First-principles data

## Ru(0001) with one hcp-bound O atom per four top-layer Ru atoms (2×2 periodicity), C atom (bonded to 3 H and C) of intact adsorbed EtI, adsorbed at an areal density of 0.99/nm²
r²SCAN ΔSCF on r²SCAN+rVV10 geometries results
remark: its lab check passed, but had no case like this
C 1s binding energy (referenced to the Fermi level, calibrated to one measured line): 284.80 eV

## NaCl-type Al$_{0.75}$Sc$_{0.25}$N with beryllium substituting for 12.5% of the cations and charge-balancing vacancies at 4.17% of the nitrogen positions, 0 GPa, Al$_{30}$Sc$_{12}$Be$_{6}$N$_{46}$ quasirandom supercell, single configuration
r²SCAN+rVV10 results
CN_eff(Al): 5.5
average bond length l$_{av}$ of Al: 2.034 Å
CN_eff(Sc): 5.7
average bond length l$_{av}$ of Sc: 2.157 Å
CN_eff(Be): 3.0
average bond length l$_{av}$ of Be: 1.716 Å

## monoclinic ZrO2(010) between TiN(001) electrodes with 5.5 more O per nm², O atom (bonded to 3 Zr at 2.08 to 2.24 Å and 1 La at 2.34 Å; bonded to the added La; 4.6 Å into the monoclinic ZrO2(010) from the electrode's outer plane) at La on Zr's site (2.8 Å into the monoclinic ZrO2(010) from the electrode's outer plane) in a stack
r²SCAN ΔSCF results
remark: atoms' shifts narrowly missed their lab check; one small model of the interface; includes a wider rearrangement of the stack; the oxide's binding energies are probably too high
O 1s binding energy relative to the Fermi level, calibrated to one measured line: 530.53 eV

## reaction Ti(N(CH3)2)2Cl* → Ti(N(CH3)2)Cl* + N(CH3)2* on Si-terminated C49-TiSi2(021) (axes a < c < b)
optB88-vdW//rev-vdW-DF2 results
remark: the same calculation in rev-vdW-DF2 missed its lab check
activation energy from the adsorbed reactant: 0.10 eV

## clean (110) surface of molybdenum, reaction Ru(EtCp)2 → C14H17Ru* + H* (by C-H scission; Ru(EtCp)2 = bis(ethylcyclopentadienyl)ruthenium) at a full inhibitor layer of ethanol (bound by EtOH → C2H5O* + ½ H2; 5.9 per nm²), 1.54 nm² supercell
r²SCAN+rVV10 results
remark: not checked against measurements; an unconfirmed saddle
ΔE‡ relative to the separated reactants: 0.68 eV
ΔE‡ (from the adsorbed state): 1.37 eV
transition-state destabilization by the inhibitor (positive if raised), inhibited minus uninhibited surface at their respective best sites: 3.77 eV

## a-HfO$_{2}$ slab with 6.7 surface OH per nm², tetrakis(ethylmethylamido)hafnium adsorbed on a full inhibitor layer of (dimethylamino)trimethylsilane (bound by SiMe3(NMe2) + H* → SiC3H9* + C2H7N; 2.5 per nm²), in-plane cell area 1.19 nm², pressure of the gas 10 Pa
transition-state theory on ωB97M-V//r²SCAN+rVV10 results
remark: not checked against measurements; one patch of a glass that a learned potential made; with estimated vibrations
common logarithm of the fraction of sites occupied by the intact molecule at equilibrium at 250 °C, disregarding reactions: -6.6

## dissociation step *CH$_{3}$CC → *CH$_{3}$C + *C on the Si-terminated (110) facet of Mo$_{3}$Si
RPBE//rev-vdW-DF2 results
remark: not checked against measurements
ΔE$_{rxn}$ (species adsorbed separately): 0.94 eV

## Lu$_{3}$Ru in Pnma, #62, geometry optimized at the r²SCAN level, axis convention c < a < b
LAK + Boltzmann transport with a constant relaxation time results
remark: the same calculation in r2SCAN missed its lab check on Hall coefficients for a constant mean free path
ordinary Hall coefficient R$_{0}$ at 295 K in a weak field parallel to a (negative for electron-like carriers): -4.61 ×10⁻¹⁰ m³/C
ordinary R$_{H}$ at 295 K (H ∥ b, low-field limit, negative if electron-like): -17.4 ×10⁻¹⁰ m³/C
295 K low-field ordinary Hall coefficient (B along c, electrons negative, holes positive): -2.31 ×10⁻¹⁰ m³/C
ordinary R$_{H}$ at 295 K (low-field limit, directional average, negative if electron-like): -8.09 ×10⁻¹⁰ m³/C

## hydroxylated monoclinic ZrO$_{2}$ ($\bar{1}$11) surface with a bridging OH density of 4.5 nm⁻², reaction Hf(MeCp)2Me(OMe) → Hf(MeCp)2(OMe)* + Me* (Hf(MeCp)2Me(OMe) = methoxo(methyl)bis(methylcyclopentadienyl)hafnium), 1.33 nm² supercell
HSE06-D3(BJ)//r²SCAN+rVV10 results
remark: r2SCAN+rVV10 missed its lab check on barriers
ΔE‡ relative to the separated reactants: -0.80 eV

## adsorbate-free Si(100) with buckled Si-Si dimers in a p(2×2) arrangement, intact adsorbed EtSH, adsorbed at an areal density of 0.85/nm²
r²SCAN on r²SCAN+rVV10 geometries results
remark: at best metastable, as a reacted form is lower
ΔE$_{vac}$ relative to the adsorbate-free surface: -0.74 eV

## interstitial O$_{2}$ molecule in InGaZnO$_{4}$ (amorphous, low density, 5.53 g/cm³), void-adjacent site whose q = 0 configuration is triplet O$_{2}$ with neither O metal-bound
hybrid DFT (HSE06) results
remark: a learned potential made the glass; not checked against measurements, and a related check on crystals missed; one site in one model; includes a lasting rearrangement of the glass
(0/2-) charge transition level below the CBM: 0.01 eV
(0/-) charge transition level below the CBM: 0.01 eV
(-/2-) charge transition level below the CBM: 0.01 eV

## GaAs in F$\bar{4}$3m, #216, S-on-As substitution at the Ga-core perfect 60° dislocation, Burgers vector 1/2⟨110⟩, line along ⟨110⟩, glide plane (111), core structure: glide set, with a 5/7 ring and a single period, one defect per 16.0 Å of line
DFT (r2SCAN) results
remark: not checked against measurements; includes the potential of a charged line, which depends on the cell
charge transition level ε(+1/-1) at the dislocation core, relative to the bulk VBM: 0.55 eV

## polar Pca2₁ phase of ZrO$_{2}$ with 6.25 cat.% Ti, biaxially strained (-1%) (111) film, single Zr$_{30}$Ti$_{2}$O$_{64}$ SQS, coherent polarization reversal through the tetragonal structure
DFT (LDA) results
remark: the same calculation in r2SCAN+rVV10 missed its lab check; real films switch at far lower fields
forward intrinsic coercive field (maximum-slope estimate from the switching path): 11.0 MV/cm
homogeneous-switching coercive field from the path's steepest slope, backward: 8.9 MV/cm

## SiCl$_{2}$F$_{2}$* → SiClF$_{2}$* + Cl* on the Si-terminated tetragonal WSi$_{2}$(112) surface
rev-vdW-DF2 results
remark: this method missed its lab check; the saddle is mainly another motion than the bond's breaking
activation energy from the adsorbed reactant: 0.39 eV
E$_{TS}$ − E(gas-phase reactant): 0.06 eV

## silicon at the coincidence-lattice interface of ruthenium (0001) with the nitrogen-terminated (111) face of TiN, 1 solute per 1.01 nm², 16:13 surface unit cell match, twist angle 13.9°, TiN strain 0.3% and 0.3%
RPBE results
remark: the same calculation in r2SCAN missed its lab check; an idealized interface, with no sites tried inside the TiN
Rice-Wang change in cleavage work per impurity atom (negative when embrittling), impurity left on the TiN side of the cleaved interface: -0.47 eV

## amorphous In-Ga-Zn-O (In:Ga:Zn = 1:1:2), In atom (bonded to 6 O at 2.09 to 2.31 Å), defect-free, melt-quenched sample 3
r²SCAN with semicore states results
remark: such values missed their lab check, which had only other elements; a learned potential made the glass
¹¹⁵In nuclear quadrupole coupling constant (C_Q): -215 MHz